According to PBEsol+DMFT, an Au dopant on an Ir site (Au$_{\mathrm{Ir}}$) (site 3 of 5) in trigonal Ir$_5$Co$_9$ intermetallic [P3m1, no. 156] (with 20% gold) has a largest local d moment surviving at long times in the paramagnet of 1.063 μ_B and an instantaneous d-shell moment (maximum over sites) of 1.696 μ_B.

At the PBEsol+DMFT level, the (110) surface plane of cubic RuPtP (ruthenium platinum phosphide) [F$\bar{4}$3m, no. 216] (3.9-Å-thick slab) shows a largest local d moment surviving at long times in the paramagnet of 0.432 μ_B, an instantaneous d-shell moment (maximum over sites) of 1.568 μ_B and a quasiparticle mass renormalisation of 1.362.

At the PBEsol+DMFT level, rhombohedral Y$_2$MnSnO$_6$ (yttrium manganese tin oxide) [R3, no. 146] shows a largest local d moment surviving at long times in the paramagnet of 4.827 μ_B and an instantaneous d-shell moment (maximum over sites) of 4.844 μ_B.

According to PBEsol+DMFT, the neutral Co vacancy (V$_{\mathrm{Co}}$) in tetragonal CoPtNi$_2$ intermetallic [I$\bar{4}$m2, no. 119] (32 atoms per supercell) has a largest local d moment surviving at long times in the paramagnet of 1.522 μ_B and an instantaneous d-shell moment (maximum over sites) of 1.858 μ_B.